First-principles data

Crystal, Case, Method, Deformation potential constant E1 for electrons [eV]
ZrCuSiAs-type LaZnAsO, "temperature: 300, bands: hse06, carriers: electrons, doping: 19", "strained cells' levels (r²SCAN, without spin-orbit coupling)", 3.3